In-As scission intermediate (InAs model cluster: InCl2(H2O)-AsH2, etching species: OH⁻, solvent: water), 3 further explicit waters, etchant at 1 mol/L, hydrolysis; at this point: with the bond whole and no new group other than water on the metal by ωB97M-V/SMD//B3LYP-D4 → WBI(In–As_leaving) 0.41, partial charge on the central In from IAO population analysis 1.22 e, charge of the departing As atom in the intrinsic atomic orbital basis 0.25 e